{"formula": "amorphous 1:2:1 indium-gallium-zinc oxide", "case": "In atom (neighbours O at 2.08, 2.11, 2.12, 2.16 and 2.17 Å; nearest metal Ga at 3.16 Å; 4.88 Å from the defect) at an O vacancy holding one H (charge 0; as H on metal; the missing O was bonded to 1 In and 2 Zn; nearest metals Zn at 1.8 Å, Zn at 1.8 Å, In at 2.6 Å, Ga at 3.3 Å and Ga at 3.7 Å)", "xc": "LAK on r²SCAN geometries", "remark": "a learned potential made the glass; this form is never the stable one in HSE06", "spin-up minus spin-down s-electron count in the atomic PAW sphere [electrons]": 0.002, "on-site p spin magnetisation within the PAW radius [electrons]": 0.002, "d component of the site-projected spin magnetisation (PAW sphere) [electrons]": 0.001}
{"formula": "C54-titanium disilicide", "case": "substitutional nitrogen on the silicon site", "xc": "RPBE", "remark": "not checked against measurements", "lowest principal value of the force dipole tensor (positive when it dilates the crystal) [eV]": -11.3, "median of the three elastic dipole tensor eigenvalues (positive when the crystal tends to expand) [eV]": -3.4, "largest principal value of the elastic dipole tensor (positive for lattice expansion) [eV]": 0.9}
{"formula": "aqueous half-reaction [MoO3(OH)]⁻ + H2O + H⁺ + e⁻ ⇌ [MoO(OH)4]⁻", "xc": "PBE0-D3(BJ)/SMD//B3LYP-D4 with 12 explicit outer waters", "remark": "the method's mean absolute error on like measurements is 0.19 V", "E⁰ vs. standard hydrogen electrode [V]": -0.20}
{"formula": "β-Si3N4(0001) with NH2 and NH coverages of 6.0 and 6.0 nm⁻²", "case": "band of the antisymmetric deformation of CH3 bonded to C (mixed with the antisymmetric deformation of CH3 bonded to N; scissor of CH2 bonded to C and N; 7 modes per cell) at the reacting site after the step N-H* + Hf(NEtMe)4 → N-Hf(NEtMe)3* + HNEtMe, cell covering 1.5 square nanometres", "xc": "rev-vdW-DF2", "remark": "such values missed their lab check in r2SCAN+rVV10; the product may have lower forms", "intensity-weighted centroid of the harmonic frequencies [1/cm]": 1438}
{"formula": "gaseous GeMe3Br", "case": "name: bromotrimethylgermane", "xc": "ωB97M-V//ωB97X-D3(BJ)", "positive-ion energy change on relaxing from the neutral's geometry [eV]": -0.37}
{"formula": "Al3Sc (scandium trialuminide)", "sg": "Pm-3m, #221", "case": "substitutional sodium on the scandium site", "xc": "PBEsol on r²SCAN geometries", "remark": "not checked against measurements", "Na impurity formation energy, referenced to bulk Na and bulk Sc [eV]": 2.61}
{"formula": "Mg_Ir in the outermost atomic layer of Ir(100)", "xc": "rev-vdW-DF2", "remark": "this method missed its lab check on pure metals; the real surface reconstructs, unlike this one", "Mg-for-Ir substitution energy vs. solid magnesium and iridium [eV]": -1.67, "ΔE_seg (this site minus the equivalent site at 3.8 Å depth) [eV]": -1.12}
{"formula": "pristine Si(100) in the p(2×2) buckled-dimer reconstruction after an uptake of 13.5 F atoms nm⁻²", "case": "recoil ejection of SiF3 from the surface, whole SiF3 group kicked along the outward surface normal, 1 Si–Si bond to the surface, group's Si atom 1.24 Å below the topmost atom, 1.18 nm² cell, 0 K", "xc": "HSE06 on r²SCAN geometries", "remark": "the same calculation in r2SCAN missed its lab check on differences between elements' cohesive energies", "rigid separation energy of neutral SiF3 from the surface (no atoms relaxed) [eV]": 2.88}
{"formula": "wurtzite ZnO with Li on 25% of the cation sites and In on 25% of the cation sites", "case": "stress-free, one quasi-random Zn24Li12In12O48 cell, single domain", "xc": "DFT-LDA", "remark": "not checked against measurements; the gap is narrow, which makes responses unsure", "elastic tensor component C11 [GPa]": 149, "elastic tensor component C12 [GPa]": 91, "elastic tensor component C13 [GPa]": 82, "elastic tensor component C33 [GPa]": 109, "elastic tensor component C44 [GPa]": 35}
{"formula": "Ag (metallic silver)", "sg": "Fm-3m, #225", "case": "(775) face, vicinal to (111), no surface reconstruction", "xc": "LDA on rescaled PBEsol geometries", "remark": "not checked against measurements", "γ_surf [J/m²]": 1.2, "lab value": "Ag (Fm-3m): mean surface energy = 1.14 J/m²"}
{"formula": "K in place of Pb at the head-to-tail 90° domain wall on (101) in tetragonal PbTiO3", "case": "charge -1, defect at (0, 0, 0) of the non-polar parent's cell, one defect per 89 Å² of wall", "xc": "PBEsol on r²SCAN+rVV10 geometries", "remark": "not checked against measurements; the periodic cell distorts the wall's potential step; uncorrected for its images' field, which can attract the wall", "defect–domain-wall binding energy (positive = attractive) [eV]": 0.068, "abs(ΔE) between the two domains [eV]": 0.002}
{"formula": "O-vacancy defect near the interface of an amorphous HfO2 film on amorphous In2O3", "case": "1.0 Å into the amorphous HfO2 from interface 1, total charge +1, reaction: H in the O vacancy → the vacancy + H on a nearby anion", "xc": "HSE06 + transition-state theory with a kT/h prefactor", "remark": "one path at one site in one model; not checked against measurements", "log10(kf/s⁻¹) with zero-point energy correction at 125 °C": -6.6, "log10(kf/s⁻¹) with zero-point energy correction at 400 °C": 1.6, "log10 kr (s⁻¹, ZPE-corrected, T = 125 °C)": -6.3, "log10 kr (s⁻¹, ZPE-corrected, T = 400 °C)": 1.8}